Computed values

crystal; symmetry; system; method; remark; result
Mo3Ge2Si4(001) surface; I4/mmm, no. 139; 11.9 Å thick; BEEF-vdW; -; electronic DOS in a window of about ±0.2 eV centered on the Fermi energy 0.487 states/eV per atom
Co2AuCuSn4(11-20) surface; P-3m1, no. 164; 10.1 Å thick; optB88-vdW; -; electronic DOS in a window of about ±0.2 eV centered on the Fermi energy 0.714 states/eV per atom
C11b Cr2Al; -; Re substitutional on Cr, 1/18 substitution; LAK; -; electronic DOS in a window of about ±0.4 eV centered on the Fermi energy 0.659 states/eV per atom
Sc2InN3; P4/nmm; (001) surface, 13.6 Å film; PET-OMat-S (machine-learned potential); -; E_surf 0.60 J/m2
Ca3La4; I4/mmm; (101) surface, 11.1 Å film; SOGGA; -; workfunction 2.83 eV
Sc2RhPd(110) surface; P4/mmm, no. 123; 11.3 Å thick; HSE06; -; workfunction 3.90 eV
Ti5Te8; C2/m, no. 12; -; r²SCAN+SOC; -; electronic DOS in a window of about ±0.4 eV centered on the Fermi energy 0.765 states/eV per atom
ordered LaTe0.5Se0.25S0.25; P2/m, no. 10; -; r²SCAN; doubtful: the average over energy may be far from the value at the Fermi level itself, and can even change the other way; electronic DOS in a window of about ±0.4 eV centered on the Fermi energy 0.509 states/eV per atom
Be3Zn3SeTe5; P3m1, no. 156; Mg substitutional on Be (site 1 of 3), 1/9 substitution; GW (G₀W₀@r²SCAN); -; "calculated maximum gap around the Fermi energy 2.273 eV; calculated E_LUMO − E_HOMO 2.273 eV"
YMn2Ga2C; P4/mmm; neutral C vacancy, 24-atom cell; PBEsol+DMFT; -; "largest screened d-shell local moment in the paramagnetic phase 2.143 μ_B; maximum short-time (τ = 0) d-shell moment 2.771 μ_B"
In4Al3Sb7; Cm; Ge substituting for Sb (site 5 of 7), 1 in 21; HSE06; doubtful: it includes the strain energy of another functional's geometry; ΔE_sub 1.04 eV
Mg4La2PtCu; Amm2, no. 38; Zn substitutional on Cu, 1/4 substitution; MACE-MPA-0 (machine-learned potential); -; ΔE_sub -0.04 eV